| compound | space group | case | method | ionization energy [eV] |
|---|---|---|---|---|
| chalcopyrite CuGaSe2 | I-42d | (110) surface, 4.0 Å film | PBE+D3(BJ) | 5.48 |